DFT results

In2AlAs3 in Imm2, (010) surface, 18.9 Å film
functional: HSE06@PBE
calculated lowest direct band-gap energy E_dir: 1.410 eV

alpha-AgGaO2(10-10) surface, 3.5 Å slab
functional: r²SCAN
calculated band gap: 0.00 eV
experiment: bulk AgGaO2 (α, delafossite, R-3m): band gap = 2.38 eV

BaCd2P2 in P-3m1, neutral Ba-site vacancy (V_Ba), calculated in a cell of 30 atoms
functional: r²SCAN
average displacement of first-nearest-neighbor atoms away from the defect site: 0.066 Å
displacement d_max of the most displaced host atom: 0.090 Å

SnGeTe2 in Cm, (010) surface, 8.6 Å film
functional: optB86b-vdW
remark: doubtful: it includes the strain energy of another functional's geometry
surface energy: 0.41 J/m^2

ZrN in P63/mmc, (10-10) surface, 11.0 Å film
functional: r²SCAN
remark: doubtful: it includes the strain energy of another functional's geometry
surface energy: 2.20 J/m^2

Au2S in Pn-3m, neutral Au-on-S antisite defect (Au_S), 24-site supercell, μ_Au at the Au-rich limit
functional: PBEsol+D3
remark: doubtful: it includes the strain energy of another functional's geometry
formation enthalpy: 5.69 eV

Cd6Se5S in P31m
functional: GGA-PBEsol
G_Hill: 15.32 GPa
VRH Young's modulus: 41.93 GPa
formation energy referenced to the P63mc phases of CdSe and CdS: 1.688 meV per atom
ν_H: 0.369
isotropic aggregate V_P: 3.649 km s⁻¹
S-wave velocity of the polycrystalline material: 1.663 km s⁻¹

Al3GaN4 in Pm-3m
functional: MS2
average volume per atom: 8.6 A^3/atom

high-temperature clinoenstatite (MgSiO3) in C2/c, (001) facet, 9.8 Å slab
functional: GGA-PBEsol
calculated band gap: 3.01 eV
experiment: bulk MgSiO3 (enstatite, Pbca): band gap = 8.8 eV (300 K, normal-incidence specular reflectance)

InGaAl2N4 in I-4, neutral Ga-site vacancy (V_Ga), calculated in a cell of 40 atoms
functional: GGA-PBE
net spin magnetic moment per cell: 3 Bohr magnetons
highest spin moment of any atom: 0.217 Bohr magnetons

ZnCd3Te4 in P-43m
functional: LDA
formation energy from the elements: -0.38 eV atom⁻¹

Ni2GeSi(010) surface in Pmc21, 17.2 Å slab
functional: revPBE
work function φ: 3.92 eV

PdZnAl4 in R-3m
functional: GGA-PBEsol
formation energy from the elements: -0.31 eV atom⁻¹

RuNiAl2 in P4/mmm
functional: GGA-PBEsol
unit-cell edge length a: 2.973 Å
c: 5.670 Å
crystallographic density D_x: 7.082 g/cm^3
average nearest-neighbor distance: 2.535 Å
shortest interatomic distance: 2.534 Å

NaNCO(11-20) surface in R3m, 8.6 Å slab
functional: LDA
VBM depth below vacuum: 6.34 eV

WGeSi in I4mm, neutral W-on-Ge antisite defect (W_Ge), calculated in a cell of 27 atoms
functional: LDA
N(E) within ~0.4 eV of E_F: 0.327 states/eV per atom

PbGe2C(11-20) surface in P-6m2, 3.9 Å slab
functional: LDA
remark: doubtful: it includes the strain energy of another functional's geometry
surface energy: 0.97 J/m^2

MnNbO4 in I-4m2
functional: PET-OMat-S (machine-learned potential)
remark: doubtful: it relaxed to a cell whose proportions differ from the given one's by over 8%
lowest Γ-point phonon frequency excluding acoustic modes (imaginary reported as negative): 105.1 cm^-1

Cd6Te2S3Se in Cm
functional: GGA-PBEsol
electron effective mass: 0.08 m_e

YScInN3 in I4mm
functional: GGA-PBEsol
stiffness matrix element C13: 123.3 GPa
stiffness matrix element C33: 279.4 GPa
stiffness matrix element C44: 115.5 GPa
ν_H: 0.245
isotropic aggregate V_P: 7.201 km s⁻¹
S-wave velocity of the polycrystalline material: 4.185 km s⁻¹

AlGa2As3(11-20) surface in P3m1, 4.0 Å slab
functional: GGA-PBEsol
conduction band minimum below the vacuum level: 3.75 eV

FeTeSe in Pmn21
functional: HSEsol
calculated lowest direct band-gap energy E_dir: 1.454 eV

Cr2F5 in C2/c, vanadium atom occupying a Cr lattice site (6-fold site), site fraction 1/8
functional: r²SCAN
calculated widest gap in the density of states around E_F: 0.358 eV
calculated occupied-unoccupied gap: 0.238 eV

AlNbO4(010) surface in Pbcn, 11.3 Å slab
functional: GGA-PBEsol
conduction band minimum below the vacuum level: 4.09 eV